First-principles data

TiPdGe (space group No. 189), +2.4% biaxial strain in the (0001) plane by PBEsol -> calculated bandgap energy 0.00 eV
W2IrRh (space group No. 123) by HSEsol -> calculated bandgap energy 0.00 eV
face-centered cubic Pt, +1% uniaxial strain along [111] by SCAN+rVV10 -> density of states N(E) averaged over approximately EF ± 0.2 eV 1.607 states/eV per atom, average Fermi velocity 4.700 10⁵ m/s, isotropically averaged Drude plasma energy 9.390 eV, ωp (basal plane) 9.505 eV, Drude plasma frequency for light polarized along c 9.154 eV, bulk resistivity × MFP, directional mean 3.457 10⁻¹⁶ Ω m²; vs measured: unstrained Pt (Fm-3m): plasma energy = 6.6 eV (300 K, infrared Drude fit), plasma energy = 5.1 eV; unstrained Pt (fcc, Fm-3m): plasma energy = 5.15 eV (optical)
InSiS3 (space group P-31m) by r2SCAN+D3(BJ) -> volume per atom 21.8 Å^3/atom
MgHgZn2S4 (space group No. 160), -2.4% biaxial strain in the (0001) plane by PBEsol (remark: without LO-TO splitting) -> highest phonon wavenumber at q = 0 (without LO–TO splitting) 391 cm^-1
MgZnO2 (space group No. 129), -1% biaxial strain in the (001) plane by HSE06+BSE -> real part of the complex refractive index at 589 nm with excitonic effects 1.983
TiNbMoPt (space group No. 216) by PBEsol -> volume per atom 15.7 Å^3/atom
CsKLi2O2 (space group No. 8), on the lattice of CsKIn2O2 by HSE06 -> lowest zone-centre optic mode frequency (negative when imaginary) 52.65 cm^-1